- [Al(NCS)(H₂O)₅]²⁺(aq), octahedral, singlet, ligand bound by 1 N; ligand, in any protonation state: thiocyanate: B3LYP-D4/C-PCM with no outer waters Al–N(ligand) bond length 1.874 Å, minimum Al–O(H2O) bond distance 1.914 Å, length of the longest aluminum–water bond 1.934 Å